First-principles data

According to r2SCAN, NbAl3 [I4/mmm] (D022 structure) has a Bader charge of Nb (on the site beside 12 Al) of -0.60 e and a Bader charge of Al (on the site beside 4 Nb and 8 Al) of 0.32 e.
According to r2SCAN, Nb substituting for Rh at the (111) coherent twin boundary in Rh [Fm-3m] has a niobium Bader net charge at the nearest site to the fault plane of 1.50 e, a d<sub>NN</sub>(Nb), site closest to fault plane of 2.683 Å, a net atomic charge of Nb from Bader analysis, far from the fault of 1.51 e, a nearest-neighbor distance of Nb far from the fault of 2.682 Å and a V<sub>rel</sub> (far from the fault) of 3.4 Å^3.
At the r2SCAN level, Nb substituting for Ag at the (111) coherent twin boundary in Ag [Fm-3m] shows a niobium Bader net charge at the nearest site to the fault plane of 1.07 e, a d<sub>NN</sub>(Nb), site closest to fault plane of 2.909 Å, a net atomic charge of Nb from Bader analysis, far from the fault of 1.08 e, a nearest-neighbor distance of Nb far from the fault of 2.909 Å and a V<sub>rel</sub> (far from the fault) of 1.7 Å^3.
At the r2SCAN level, Nb on Ir's site at the intrinsic stacking fault on (111) in Ir [Fm-3m] shows a niobium Bader net charge at the nearest site to the fault plane of 1.62 e, a d<sub>NN</sub>(Nb), site closest to fault plane of 2.711 Å, a net atomic charge of Nb from Bader analysis, far from the fault of 1.63 e, a nearest-neighbor distance of Nb far from the fault of 2.713 Å and a V<sub>rel</sub> (far from the fault) of 2.8 Å^3.
According to r2SCAN on r2SCAN+rVV10 geometries, a Nb atom (in Cl3Nb; bonded to 3 Cl, and to 2 Ru and 2 Al of the surface) of reacted NbCl5 (split into Cl3Nb (on Al and Ru) and 2 × Cl (on Al and Ru)) on clean (110)-oriented RuAl surface (θ = 1.00 nm⁻²) (remark: other products may be lower) has an atoms-in-molecules (AIM) charge on Nb in the ground state of 1.71 e, a Bader charge on Nb in the core-hole state, including the charge of the hole of 1.29 e and a Bader electrons gained by the adsorbate upon core-hole creation (overestimates the charge transfer) of 1.26.
At the r2SCAN level, vacancy-mediated migration of Nb in Mo [Im-3m] (substituting for Mo, as a complex with a vacant Mo site) shows a QTAIM charge of Nb in the ground-state configuration of 0.70 e, a magnetic moment of Nb in the lowest-energy state of 0.0 μ_B, a defect relaxation volume in the ground state of -4.0 Å^3 and a shortest Nb-Mo distance in the lowest-energy state of 2.75 Å.
According to r2SCAN+rVV10, single Nb atom on S-deficient freestanding monolayer 1H-MoS<sub>2</sub>, one S atom removed from the top surface (adsorption site on approach from below) has a net atomic charge of Nb from Bader analysis of 1.16 e, a Hirshfeld-partitioned spin magnetization on Nb of 2.50 μ_B, a total spin magnetic moment of 5 μ_B, a distance of closest approach between Nb and S atoms of 2.39 Å and a distance of closest approach between Nb and Mo atoms of 2.94 Å.
At the r2SCAN level, substitutional Nb on the Ru site at the maximum of the generalized stacking fault energy (GSFE) curve for 1/3[1-100] slip on the (0001) plane in Ru [P6<sub>3</sub>/mmc] shows a niobium Bader net charge at the nearest site to the fault plane of 1.29 e, a d<sub>NN</sub>(Nb), site closest to fault plane of 2.66 Å, a net atomic charge of Nb from Bader analysis, far from the fault of 1.32 e, a nearest-neighbor distance of Nb far from the fault of 2.675 Å and a V<sub>rel</sub> (far from the fault) of 4.0 Å^3.
According to r2SCAN, a substitutional Nb impurity at the Sn site neighboring a missing Sn atom in cassiterite (O<sub>2</sub>Sn) (charge -3, atom: Nb with 6 O at 1.82 to 2.17 Å, part of the defect) has a QTAIM atomic charge of Nb in the ground state of 2.82 e.
At the r2SCAN+rVV10 level, one Nb atom on free-standing monolayer 1H-MoSe2 with two Se vacancies, one in each face and as close as they can be (where it lands) shows a net atomic charge of Nb from Bader analysis of 0.79 e, a Hirshfeld-partitioned spin magnetization on Nb of 0.01 μ_B, a total spin magnetic moment of 1 μ_B, a distance of closest approach between Nb and Mo atoms of 2.50 Å and a distance of closest approach between Nb and Se atoms of 2.89 Å.
At the r2SCAN level, substitutional Nb on the Cu site at the maximum of the generalized stacking fault energy (GSFE) curve for 1/6[11-2] slip on the (111) plane in Cu [Fm-3m] shows a niobium Bader net charge at the nearest site to the fault plane of 1.11 e, a d<sub>NN</sub>(Nb), site closest to fault plane of 2.552 Å, a net atomic charge of Nb from Bader analysis, far from the fault of 1.10 e, a nearest-neighbor distance of Nb far from the fault of 2.587 Å and a V<sub>rel</sub> (far from the fault) of 8.2 Å^3.
At the rev-vdW-DF2 level, single Nb atom on free-standing monolayer 1H-TaS<sub>2</sub> with a single Ta vacancy (where the adatom comes to rest) shows a net atomic charge of Nb from Bader analysis of 1.55 e, a Hirshfeld-partitioned spin magnetization on Nb of 0.00 μ_B, a total spin magnetic moment of 0 μ_B, a distance of closest approach between Nb and S atoms of 2.49 Å and a distance of closest approach between Nb and Ta atoms of 3.28 Å.
At the r2SCAN level, interstitial Nb in amorphous Ta<sub>2</sub>N (optimized from starting points in the largest free-volume pockets, avg. over sites) (remark: a learned potential made the glass) shows a QTAIM charge of Nb at the saddle point of the hop with the smallest migration barrier of 0.61 e, a Bader volume of Nb at the saddle point of the lowest-barrier hop of 16.2 Å^3, a μ(Nb) at the saddle point, lowest-barrier hop of 0.0 μ_B and a NN distance of Nb (saddle point, lowest-barrier hop) of 2.14 Å.
According to r2SCAN, an extra Nb atom in amorphous Ti42C17N41 (relaxed from the largest voids, mean over sites) (remark: a learned potential made the glass) has a QTAIM charge of Nb at the saddle point of the hop with the smallest migration barrier of 1.67 e, a Bader volume of Nb at the saddle point of the lowest-barrier hop of 13.4 Å^3, a μ(Nb) at the saddle point, lowest-barrier hop of 0.0 μ_B and a NN distance of Nb (saddle point, lowest-barrier hop) of 2.06 Å.
According to r2SCAN, Nb substituting for Mo at the (110) stacking fault in MoSi<sub>2</sub> [I4/mmm] (displacement vector 1/4[1-11]) has a niobium Bader net charge at the nearest site to the fault plane of 0.76 e, a d<sub>NN</sub>(Nb), site closest to fault plane of 2.586 Å, a net atomic charge of Nb from Bader analysis, far from the fault of 0.75 e, a nearest-neighbor distance of Nb far from the fault of 2.615 Å and a V<sub>rel</sub> (far from the fault) of 3.4 Å^3.
At the r2SCAN on r2SCAN+rVV10 geometries level, a Nb atom (bonded to 5 Cl, and to O of the surface) of intact adsorbed NbCl5 on Al<sub>2</sub>O<sub>3</sub> (amorphous, 7.2 surface OH per nm²) (θ = 0.90 nm⁻²) (remark: one small patch, and a learned potential made the glass; the surface is metastable, as it has a lower form) shows an atoms-in-molecules (AIM) charge on Nb in the ground state of 2.47 e.
At the r2SCAN+rVV10 level, one Nb atom on a free-standing 1H-WSe<sub>2</sub> monolayer with a top-bottom Se vacancy pair at the closest possible separation (where the adatom comes to rest) shows a net atomic charge of Nb from Bader analysis of 0.78 e, a Hirshfeld-partitioned spin magnetization on Nb of 0.11 μ_B, a total spin magnetic moment of 1 μ_B, a distance of closest approach between Nb and W atoms of 2.53 Å and a distance of closest approach between Nb and Se atoms of 2.87 Å.
At the r2SCAN level, Nb on Pt's site at the intrinsic stacking fault on (111) in Pt [Fm-3m] shows a niobium Bader net charge at the nearest site to the fault plane of 1.78 e, a d<sub>NN</sub>(Nb), site closest to fault plane of 2.762 Å, a net atomic charge of Nb from Bader analysis, far from the fault of 1.78 e, a nearest-neighbor distance of Nb far from the fault of 2.753 Å and a V<sub>rel</sub> (far from the fault) of 1.5 Å^3.